Compound	Case	Functional	Remark	IIR per cell (E ⊥ surface) [km/mol]
α-cristobalite SiO2(101) with 4.9 single silanols per nm²	band of the Zr-O stretch of O bonded to Hf and Zr (mixed with the skeletal bend at Hf bonded to five O; skeletal bend at Zr bonded to three Cl and two O; one mode per cell) at the reacting site after the step Hf-O-H* + ZrCl4 → Hf-O-ZrCl3* + HCl (earlier: HfCl4 binds at O-H and loses Cl as HCl, then H2O replaces the grafted group's Cl with OH, releasing HCl (three times)), 1.6 nm² cell	rev-vdW-DF2	not checked against measurements; the product may have lower forms; less sure, as it couples to atoms that were held	21